DFT results

amorphous SiO2 with 4.1 OH per nm², reaction O-H* + Ta(NtBu)(NMe2)3 → O-Ta(NtBu)(NMe2)2* + HNMe2 (Ta(NtBu)(NMe2)3 = (tert-butylimido)tris(dimethylamido)tantalum), 1.45 nm² cell, gas at 10 Pa; transition-state theory on rev-vdW-DF2//r²SCAN+rVV10 (remark: this method missed its lab check on sticking probabilities; a lower path may exist; one patch of a glass that a learned potential made; the saddle may be that of another motion; the slab has a lower form); Arrhenius activation energy of the surface reaction starting from the adsorbed state at 250 °C 0.19 eV; log10 of the surface reaction rate constant relative to the adsorbed state, k in s⁻¹, T = 250 °C 10.3; log10 of the reverse rate constant in s⁻¹ at 250 °C 6.4; log10 of the reaction probability per surface collision at 250 °C 0.0
InGaZnO4 (amorphous, low density, 4.75 g/cm³), Zn atom (bonded to 4 O and 1 H; to 4 O without the defect; 2.13 Å from the defect) at interstitial H (charge -1; as H on metal; nearest metals Zn at 1.6 Å, In at 2.1 Å, Zn at 2.1 Å, Ga at 3.0 Å and In at 3.2 Å); r2SCAN (remark: not checked against measurements; a learned potential made the glass; usually not the lowest form at this charge; without the cell's charged background, about 0.2 eV higher per unit of positive charge; with the core hole its sign may differ); initial-state Zn 1s core-level binding energy shift relative to the Zn average in the defect-free film 0.16 eV; defect-induced initial-state shift in the Zn 1s binding energy of the same atom -0.07 eV
(-101) twin interface in monoclinic HfO2; HSE06 (remark: not checked against measurements); work of separation of the interface 2.24 J m⁻²
bare (110) face of molybdenum, reaction MoCp2H2 → C10H11Mo* + H* (by C-H scission; MoCp2H2 = bis(cyclopentadienyl)dihydridomolybdenum) at a full inhibitor layer of (dimethylamino)trimethylsilane (bound by SiMe3(NMe2) → SiC5H14N* + ½ H2; 2.0 per nm²), in-plane cell area 1.54 nm²; r²SCAN+rVV10 (remark: the inhibitors move aside, over an unknown barrier); d(C–H) of the reacting pair at the TS 1.49 angstrom; d(H–Mo) of the reacting pair at the TS 2.06 angstrom; d(C–Mo) of the reacting pair at the TS 2.41 angstrom
silicon (100)-(2×1) with a single chlorine on each dimer atom, etch step (*Ge)SiCl3 → *GeCl + SiCl2(g) (SiCl2 leaving; once the site has reacted with 2 Cl2; Ge in place of two of the site's Si neighbours), 1.18 nm² slab cell; r²SCAN+rVV10 (remark: this method missed its lab check on barriers; includes the strain of a crowded layer); Ea 1.30 eV; reverse activation barrier relative to the adsorbed products 0.25 eV; overall barrier including desorption (largest rise from any state to a later one) 1.30 eV
SiH2I* → SiHI* + H* step on the Si-terminated PtSi(011) slab (axes b < a < c); harmonic transition-state theory on optB88-vdW//rev-vdW-DF2 (remark: the same calculation in rev-vdW-DF2 missed its lab check on barriers); 200 °C forward rate constant, log10(k/s⁻¹) 6.6; 300 °C forward rate constant, log10(k/s⁻¹) 7.6; 400 °C forward rate constant, log10(k/s⁻¹) 8.3; common logarithm of the rate constant of the back reaction in s⁻¹ per site, at 300 °C and unit coverages 5.4
P solute at the (10-11)[1-210] symmetrical tilt grain boundary in hcp Ru, solute at the most compressed Ru site of the GB, 1 atom per 0.66 nm²; r2SCAN (remark: this method missed its lab check); segregation energy ΔE_seg from a bulk Ru substitutional site (negative if bound) -1.13 eV
gaseous MoCp2(OH), name: bis(cyclopentadienyl)(hydroxo)molybdenum; B2GP-PLYP-D3(BJ)//ωB97X-D3(BJ) (remark: not checked against measurements); vertical ionisation energy (VIE) 5.57 eV; IE_ad 5.45 eV; AEA 0.87 eV; vertical detachment energy (VDE) of the anion 1.14 eV
pseudomorphic Cu overlayer on Ni(100); r²SCAN+rVV10 (remark: this method missed its lab check on wetting); incremental formation energy per atom of layer 1 vs. unstrained bulk metal (negative values indicate wetting) -0.24 eV; differential formation energy per atom of monolayer 2 (reference: unstrained bulk metal) 0.01 eV; differential formation energy per atom of monolayer 3 (reference: unstrained bulk metal) 0.00 eV; difference in surface energy between the 1 ML-covered and clean substrate, film atoms referenced to the bulk metal -0.63 J m⁻²; average energy per atom to desorb the whole first monolayer as free atoms 4.37 eV; energy per atom to bury the first monolayer beneath the top substrate layer 0.39 eV
corundum (alumina), oxygen monovacancy neighboring a germanium dopant on an aluminum site, charge -2, spin 1/2, about C1 symmetry, nucleus: O with 4 Al at 1.86 to 1.96 Å, 3.0 Å from the atom with the most spin; DD-PBE0 on HSE06 geometries; ¹⁷O isotropic hyperfine coupling constant -23.6 MHz; electron–nuclear dipolar coupling constant T for ¹⁷O (A∥ = A_iso + 2T) -2.34 MHz; ¹⁷O CQ 1.99 MHz; N↑ − N↓ in the atom's Voronoi cell 0.024 electrons
silicon carbide [P63mc, no. 186], substitutional B on the C site at a pure-edge threading dislocation (b = a), 4H stacking, [0001] line with b = 1/3⟨11-20⟩, glide on (1-100), lowest-energy reconstruction found for the core, single defect per 10.1 Å length of dislocation; dielectric-dependent r²SCAN hybrid on r²SCAN geometries (remark: the same calculation in r2SCAN missed its lab check in Si; may not be converged with the cell's size; a better reconstructed core would probably bind less); binding energy to the dislocation (positive = attractive) for a mid-gap Fermi level, charge state 0 at the core and -1 in the bulk 3.30 eV
adsorbate-free Al (111) facet, Cl atom (bonded to Al of the surface) of the adsorbed product of the step MoO2Cl2 → MoO2Cl* + Cl*, coverage 0.91 × 10¹⁴ cm⁻²; RPBE ΔSCF on r²SCAN+rVV10 geometries (remark: not checked against measurements; not fully relaxed in its magnetic state; the product may have lower forms); Cl 2p3/2 binding energy plus the adsorbate-free surface's work function minus the 2p3/2 binding energy of Cl bonded to Mo in gaseous MoO2Cl2 -4.25 eV
pair of neutral H and Mn atoms in vacuum, collision: head-on, energy: CM frame, electronic state: lowest found; scalar-relativistic ωB97M-V (remark: not checked against measurements); distance of closest approach at 1000 eV 0.1502 angstrom; distance of closest approach at 3000 eV 0.0733 angstrom
molybdenum disilicide [I4/mmm, no. 139], C11b structure, (110)[1-11] shear, all other stress components relaxed; r2SCAN; volume strain εV under 1.4% applied shear strain 0.0 %; volume strain εV under 3.5% applied shear strain 0.1 %; volume strain εV under 7% applied shear strain 0.3 %; volume strain εV under 10.5% applied shear strain 0.7 %; volume strain εV under 14% applied shear strain 1.2 %; volume strain εV under 17.5% applied shear strain 1.8 %
hydroxylated monoclinic ZrO2(-111), with 4.5 bridging OH per nm², reaction EtOH → OEt* + H* (by O-H scission; EtOH = ethanol), 1.33 nm² cell; r²SCAN+rVV10 (remark: not checked against measurements); energy of the adsorbed products relative to the separated reactants -1.00 eV
abstraction TaCl5(g) + SiH3(g) → TaCl4(g) + SiH3Cl(g); PBE0-D3(BJ)//ωB97X-D3(BJ) (remark: the same calculation in ωB97M-V missed its lab check on transition metals' reaction enthalpies; strong spin-orbit coupling is left out); ΔH of reaction at 298 K -96.4 kJ mol⁻¹
reaction Ru(CO)5(g) → Ru(s) + 5/2 C(s) + 5/2 CO2(g); optB88-vdW//rev-vdW-DF2 (remark: this method missed its lab check, putting depositions too far uphill); reaction energy (electronic) -2.74 eV; reaction free energy at 200 °C with each gas at 1 bar -3.15 eV; reaction free energy at 300 °C with each gas at 1 bar -3.24 eV; reaction free energy at 400 °C with each gas at 1 bar -3.33 eV
aqueous-phase CH2N4, singlet, protonated at ring N; ligand, in any protonation state: tetrazolate; B3LYP-D4/C-PCM with no outer waters; distance from the most positive H to its bonded N atom 1.022 angstrom; E_ZPE 123.2 kJ mol⁻¹
complex of one oxygen vacancy and 2 hydrogen atoms near the a-Al2O3/a-In3GaZn2O8 interface, 5.2 angstroms inside the Al2O3 (amorphous) from interface 1; HISS (remark: one site in one model; a metastable level in HSE06; the same calculation in HSE06 missed its lab check); (+1/0) charge transition level above the a-In3GaZn2O8 VBM 2.07 eV
tungsten [Im-3m, no. 229], under [110] uniaxial compressive stress; RPBE (remark: not checked against measurements); theoretical compressive strength at the first true-stress peak 35.5 GPa; engineering compressive strain at the ideal compressive strength 11.1 %
the reaction Rh(acac)(CO)2* → Rh(CO)2* + acac* on Rh(111) precovered with 5.1 O per nm², 1.57 nm² cell, acac: acetylacetonate; rev-vdW-DF2 (remark: the barrier may be too high, as the path starts above the reactants' lowest state); rhodium-oxygen distance in the activated complex (bond being broken) 2.65 angstrom; ν_imag of the transition state (magnitude, slab frozen) 54 cm⁻¹; net QTAIM charge on the adsorbate in the transition state -0.25 e; ZPE difference between transition state and initial state -0.06 eV
germanium, hydrogen interstitial neighboring a substitutional arsenic dopant, 0 charge state, lattice parameters fixed at experimental values; r2SCAN (remark: such values missed their lab check; one k-point can split like atoms by about 0.3 eV); ΔEB(Ge 2p) w.r.t. perfect bulk (initial-state approx., 1 atom, 0.7 Å from defect center) -0.47 eV; initial-state Ge 2p core-level shift (CLS) in binding energy vs. pristine bulk, mean over 3 atoms 2.6 Å from the defect centre -0.14 eV; initial-state ΔEB(Ge 2p) w.r.t. perfect crystal (avg. of 3 atoms at r = 4.0 Å from defect center, lower-valued of 2 site types at this r) -0.11 eV; germanium 2p initial-state chemical shift in binding energy, referenced to the perfect lattice and averaged over the 3 atoms in the higher-valued of 2 distinct sets lying 4.0 Å from the centre of the defect 0.22 eV; initial-state ΔEB(Ge 2p) w.r.t. perfect crystal (avg. of 3 atoms at r = 4.7 Å from defect center, lower-valued of 2 site types at this r) -0.03 eV; initial-state ΔEB(Ge 2p) w.r.t. perfect crystal (one atom at r = 4.7 Å from defect center, higher-valued of 2 site types at this r) 0.04 eV
bare bixbyite In2O3(111), reaction SiMe3(NMe2) → SiMe3* + NMe2* (dissociative adsorption), in-plane supercell area 1.78 nm²; RPBE//r²SCAN+rVV10 (remark: not checked against measurements); adsorption energy prior to reaction, negative for binding 0.34 eV; energy of reaction, from isolated reactants to product -0.21 eV; reaction energy relative to the separated reactants, product at the best site found -0.54 eV